Computed values

optB88-vdW//r2SCAN+rVV10 run on bare TiN(100), reaction [C6H9]* + RuO4 → [C6H9]O2RuO2* at a full inhibitor layer of 1-hexyne (bound by BuCCH → C6H9* + ½ H2; 5.6 per nm²), less one molecule per cell,, 1.78 nm² cell (remark: not checked against measurements; an unconfirmed saddle; its electronic state is in doubt; other bonds change too) finished: apparent activation energy relative to the separated reactants = -4.03 eV
transition-state theory on optB88-vdW//r2SCAN+rVV10 run on amorphous HfO2 surface with 6.7 F atoms per nm², MoO2Cl2 adsorbed on a full inhibitor layer of (dimethylamino)trimethylsilane (bound by SiMe3(NMe2) + F* → C2H6N* + SiC3H9F; 2.5 per nm²), 1.19 nm² cell, gas at 10 Pa (remark: not checked against measurements; one patch of a glass that a learned potential made; the slab has a lower form; with estimated vibrations) finished: log10 θ_mol,eq (fractional, non-reactive) at 400 °C = -5.4
transition-state theory on HSE06-D3(BJ)//r2SCAN+rVV10 run on amorphous SiO2 with 4.1 OH per 100 Å² of surface, reaction [C2H3O2]* + CoCp(CO)2 → [C2H3O2]Co(C5H5)(CO)* + CO (CoCp(CO)2 = dicarbonyl(cyclopentadienyl)cobalt) at a full inhibitor layer of acetic acid (bound by AcOH + OH* → C2H3O2* + H2O; 3.4 per nm²), less one molecule per cell,, 1.45 nm² cell, gas at 10 Pa (remark: not checked against measurements; a structure isn't fully relaxed; an unconfirmed saddle; its electronic state is in doubt; one patch of a glass that a learned potential made; the slab has a lower form; with estimated vibrations) finished: log10 of the net rate per site in s⁻¹ at 150 °C, ignoring competing reactions = -12.5, log10 of the net rate per site in s⁻¹ at 250 °C, ignoring competing reactions = -10.2, log10 of the net rate per site in s⁻¹ at 350 °C, ignoring competing reactions = -8.6